Simulation summary

β-Si₃N₄(0001) covered with NH₂ (6.0 nm⁻²) and NH (6.0 nm⁻²), band of the symmetric N-H stretch of weakly hydrogen-bonded NH2 bonded to Si (3 modes per cell) at the reacting site before the step N-H* + Si(nPr)Cl3 → N-Si(nPr)Cl2* + HCl, lateral cell size 1.5 nm²
functional: r²SCAN+rVV10
remark: such values missed their lab check in r2SCAN+rVV10; rough for a hydrogen-bonded group
anharmonicity-corrected wavenumber (Morse model): 3339 cm⁻¹

hydroxylated α-cristobalite SiO₂(101) (single silanols, 4.9 OH/nm²), band of the O-H stretch of weakly hydrogen-bonded OH bonded to Si (the higher in wavenumber of 2 such; one mode per cell) at the reacting site after the step Hf-O-H* + HfCl4 → Hf-O-HfCl3* + HCl (earlier: HfCl4 binds at O-H and loses Cl as HCl, then H2O replaces the grafted group's Cl with OH, releasing HCl (three times)), lateral cell size 1.6 nm²
functional: r²SCAN+rVV10
remark: such values missed their lab check in r2SCAN+rVV10; the product may have lower forms; rough for a hydrogen-bonded group
anharmonicity-corrected wavenumber (Morse model): 3497 cm⁻¹